Calculated properties

compound, space group, functional, result
Cs2K3Zn5As5, Amm2, r2SCAN+rVV10, density ρ 4.32 g/cm3; ΔE vs. competing phases 25 meV per atom; cohesive energy of the solid 2.43 eV/atom
Ta3Co3BeP2, "P-62m, no. 189", r2SCAN, density ρ 11.87 g/cm3; ΔE vs. competing phases 44 meV per atom; cohesive energy of the solid 5.99 eV/atom; total DOS at the Fermi energy 0.23 per eV per atom
Rb2CuAuSe2, P2/m, r2SCAN, density ρ 5.27 g/cm3; cohesive energy of the solid 3.15 eV/atom
LiAlSe2, "Cmmm, no. 65", r2SCAN, density ρ 3.25 g/cm3; ΔE vs. competing phases 34 meV per atom; cohesive energy of the solid 3.79 eV/atom
Sr3Ag2Zn4Ge6, I4/mmm, r2SCAN, density ρ 6.29 g/cm3; cohesive energy of the solid 3.09 eV/atom; total DOS at the Fermi energy 0.167 per eV per atom
HfFe2Pd5, "P4/mmm, no. 123", r2SCAN, density ρ 11.52 g/cm3; ΔE vs. competing phases 35 meV per atom; cohesive energy of the solid 4.99 eV/atom; total DOS at the Fermi energy 0.52 per eV per atom
V2WB4, "Immm, no. 71", PBE, density ρ 8.71 g/cm3; ΔE vs. competing phases 79 meV per atom; cohesive energy of the solid 6.93 eV/atom; total DOS at the Fermi energy 0.41 per eV per atom
Bi2HgTe4, "P3m1, no. 156", r2SCAN+rVV10, density ρ 7.67 g/cm3; ΔE vs. competing phases 42 meV per atom; cohesive energy of the solid 2.46 eV/atom
Cs2Mn3Te4, "Ibam, no. 72", PBE, density ρ 4.90 g/cm3; ΔE vs. competing phases -73 meV per atom; cohesive energy of the solid 3.13 eV/atom
SrSiAs2, "I-42d, no. 122", r2SCAN+rVV10, density ρ 4.40 g/cm3; ΔE vs. competing phases 26 meV per atom; cohesive energy of the solid 3.98 eV/atom
AgScTi2Se6, "P-31m, no. 162", r2SCAN+D4, density ρ 5.36 g/cm3; ΔE vs. competing phases 17 meV per atom
Sr4SiI3Br, "C2/m, no. 12", r2SCAN+rVV10, density ρ 3.96 g/cm3; ΔE vs. competing phases 46 meV per atom; cohesive energy of the solid 3.59 eV/atom